Calculated properties

At the HISS level, a gallium vacancy near the interface of HfO2 with the (110) surface of GaAs (5.0 Å toward the GaAs interior from interface 2, at the lower (110) face of GaAs against HfO2, 4 As neighbour shell) (remark: one site in one model; the defect moves or rebonds away from this site; the same calculation in HSE06 missed its lab check) shows an E_t − E_v (+3/+1), GaAs of 0.15 eV and an E_t − E_v (+1/-2), GaAs of 0.63 eV. According to HISS, an O vacancy with added H near the interface of Al2O3 on As-terminated GaAs(001) (1.8 Å into the amorphous Al2O3 from interface 1, the upper As-terminated (001) face of GaAs against Al2O3) (remark: one site in one model; a metastable level in HSE06; the glass itself may hold the carrier; its depth differs with its charge; the same calculation in HSE06 missed its lab check) has an E_t − E_v (+1/0), GaAs of 1.14 eV. At the HSE06 level, a near-interface H interstitial at coherently strained In0.5Ga0.5P on GaAs(001) (d = 5.3 Å from interface 1 into In0.5Ga0.5P, 1 P bond(s) for q = +1, 1 Ga bond(s) for q = -1) (remark: one site in one model; a metastable level; its depth differs with its charge; this method missed its lab check) shows an E_t − E_v (+1/0), GaAs of 1.22 eV, a (+1/0) charge transition level below the CBM of GaAs of 0.03 eV, an E_t − E_v (+1/0), In0.5Ga0.5P of 1.57 eV, a (+1/0) charge transition level below the CBM of In0.5Ga0.5P of 0.19 eV, an E_t − E_v (0/-1), GaAs of 0.50 eV and a (0/-1) charge transition level below the CBM of GaAs of 0.75 eV. At the HISS level, a near-interface V_As in a pseudomorphic Al0.25Ga0.75As/GaAs(001) heterostructure (GaAs side of interface 1, depth 9.2 Å, 4 Ga first neighbours) (remark: one site in one model; a metastable level in HSE06; the same calculation in HSE06 missed its lab check) shows an E_t − E_v (+3/+2), GaAs of 0.27 eV, an E_t − E_v (+2/+1), GaAs of 0.07 eV, an E_t − E_v (+1/0), GaAs of 1.01 eV and an E_t − E_v (0/-1), GaAs of 0.92 eV.